{"compound": "Mg₂Cd₄Se₅Te", "space_group": "P3m1, No. 156", "method": "DFT-r2SCAN", "electron effective mass [m_e]": 0.14}